crystal & symmetry & system & theory & theoretical E$_{gap}$ [eV] & lab value \\
\hline
Al$_{3}$CoPt$_{2}$ & P4/mmm, tetragonal & - & PBEsol+DMFT & 0.00 & - \\
Al$_{7}$P$_{3}$As$_{2}$Sb$_{2}$ & R3m, rhombohedral & lattice fixed to that of Ga$_{7}$P$_{3}$As$_{2}$Sb$_{2}$ & B3LYP & 1.42 & - \\
Al$_{3}$AgZr$_{4}$ & I4/mmm, tetragonal & - & HISS & 0.00 & - \\
ZnMg$_{3}$O$_{4}$ & Pm, monoclinic & - & r2SCAN & 3.19 & - \\
CaSrO$_{4}$ & C2, monoclinic & - & WC & 2.78 & - \\
In2Te & R-3m & at 2 GPa & HSE06 & 0.00 & - \\
Mg$_{2}$SiO$_{4}$ (magnesium orthosilicate) & I$\bar{4}$2d, tetragonal & - & B1WC & 6.05 & Mg2SiO4 (forsterite, Pnma): band gap 8.7 eV (300 K, normal-incidence specular reflectance) \\
InAuHf & P4/nmm, tetragonal & - & LDA & 0.00 & - \\